Calculated properties

ordered Cs0.5Rb0.5N3 [P4/nbm] by r²SCAN -> volume 20.1 A^3/atom
SbF3 [P2_12_12_1] by r2SCAN+rVV10 -> heat of formation -2.49 eV/atom [experimental value: SbF3 (orthorhombic, Ama2): formation enthalpy = -915.5 kJ/mol, or -2.372 eV/atom (298 K)]
ZrSnS4 [P2/m] by r2SCAN+rVV10 -> volume 23.1 A^3/atom
NaAgSb [P4/nmm] by PBEsol -> ρ(300 K) 23.9 micro-ohm cm
SiH [Pnma] by r2SCAN+D4 (remark: or more) -> hole effective mass in the heaviest direction 50 m₀
CsPd4Si4 [I4/m] by r2SCAN+rVV10 -> lowest plasma energy ħω_p over all polarisations 2.79 eV, flat-surface solar absorptance 57 %, localised surface plasmon Q factor (−ε1/ε2) for 633 nm light 0.00, reflectivity R(λ = 633 nm) 45 %, visible light transmittance of a film 10 nm thick 22 %, reflectivity difference ΔR between polarisations at λ = 633 nm 7 points
wolframite-type ScTaO4 [P2/c], temperature: 300 by Boltzmann equation in r2SCAN -> average lattice thermal conductivity at 300 K (r2SCAN) 9.6 W/mK, minimum over directions of the lattice thermal conductivity κl at 300 K from r2SCAN Boltzmann transport 7.05 W/mK, ratio of largest to smallest principal lattice thermal conductivity at 300 K from the phonon Boltzmann equation at the r²SCAN level 1.71, mean relative phonon linewidth at 300 K (BTE, r2SCAN) 1.6 %, fraction of the phonon thermal conductivity carried by interband tunneling at 300 K (r2SCAN BTE) 4 %
CuIn2Se4 [I-4] by r2SCAN+rVV10 -> mass per unit volume 5.61 g/cm3, energy above the lowest-energy combination of other phases 52 meV/atom, cohesive energy 3.39 eV/atom, DOS at the Fermi level 0.68 per eV per atom